rearranged form of amorphous HfO2 with F, then modified (added HF: 1.7 per nm²), recoil ejection of HfF from the surface, kick along the outward normal to the group HfF as a whole, which has 4 Hf-F and 1 Hf-O bonds to the surface and whose Hf lies 1.84 Å below the highest atom, 1.19 nm² cell at 0 K, one trajectory after a recoil of 12.23 eV
functional: r²SCAN molecular dynamics
remark: may be off, as the trajectory didn't conserve energy well; a learned potential made the glass
potential energy change at 191.8 fs: 7.42 eV
potential energy change at 250.3 fs: 8.20 eV
potential energy change at 305.8 fs: 8.47 eV
potential energy change at 368.8 fs: 8.36 eV